rMS-RPBEl run on LiCa2BiO [P4/mmm] finished: electron effective mass = 0.15 mₑ
r2SCAN+rVV10 run on MnCo4Ga3 [R-3m], -3.6% biaxial (0001) strain at constant perpendicular cell length finished: magnetization M = 0.66 μ_B/atom
HSE06 run on Zr3Ru [Immm] (remark: without LO-TO splitting) finished: highest phonon wavenumber at q = 0 (without LO–TO splitting) = 215 cm-1
r²SCAN run on Nb4SiC2Sb [P-6m2] finished: phonon contribution to the basal-plane electrical resistivity at 300 K = 40.67 μΩ·cm, phonon-induced electrical resistivity in the c direction at 300 K = 39.35 μΩ·cm, total EPC strength λ = 0.664, electron MFP at 300 K = 3.897 nm
HSE06 run on WTiO4 [Imm2] finished: formation enthalpy = -2.30 eV/atom
LDA run on MgZnO2 [P-6m2], +2.4% uniaxial strain along [1-100], other dimensions held finished: strain energy per atom = 4.012 meV per atom, uniaxial stress (tension positive) = 4.815 GPa
HSE06 run on Ni2CuGa [P4/mmm], strained +4.5% in shear between [110] and [001] (remark: without LO-TO splitting) finished: highest phonon wavenumber at q = 0 (without LO–TO splitting) = 283 cm-1
HSE06 run on calcia [P63/mmc] finished: calculated energy band gap = 4.81 eV; vs measured: CaO (NaCl type, Fm-3m): band gap 7.0 eV (approximate value)